Computed values

r²SCAN+rVV10 run on gadolinium and silicon co-doped monoclinic Hf₀.₅Zr₀.₅O₂ (P21/c) on 12.5% and 6.25% of cation sites respectively, with 3.12% of O sites vacant for charge compensation, cell and ions relaxed to zero stress, single Hf₁₃Zr₁₃Gd₄Si₂O₆₂ SQS cell (remark: not checked against measurements) finished: VRH bulk modulus = 150 GPa, Hill shear modulus, GH = 81 GPa
r²SCAN+rVV10 run on Sr/Nb co-substituted Pca2₁ HfO₂ (Sr on 3.12% of cation sites, Nb on 6.25% of cation sites), cell and ions relaxed to zero stress, single Hf₂₉Nb₂SrO₆₄ SQS cell (remark: not checked against measurements) finished: VRH bulk modulus = 218 GPa, Hill shear modulus, GH = 115 GPa
r²SCAN+rVV10 run on monoclinic (P21/c) Hf₀.₅Zr₀.₅O₂ with Y on 3.12% of cation sites and F on 1.56% of anion sites, cell and ions relaxed to zero stress, single Zr₁₆Hf₁₅YO₆₃F SQS cell (remark: not checked against measurements) finished: VRH bulk modulus = 179 GPa, Hill shear modulus, GH = 96 GPa
PBEsol run on polar orthorhombic (Pca21) Hf₀.₇₅Zr₀.₂₅O₂ with Y on 12.5% of the cation sites and compensating vacancies on 3.12% of the O sites, cell and ions relaxed to zero stress, single Hf₂₁Zr₇Y₄O₆₂ SQS cell (remark: not checked against measurements) finished: VRH bulk modulus = 203 GPa, Hill shear modulus, GH = 87 GPa